{"compound": "NaNpO4", "space_group": "Cmmm", "method": "r2SCAN", "volume [Å3/atom]": 14.2}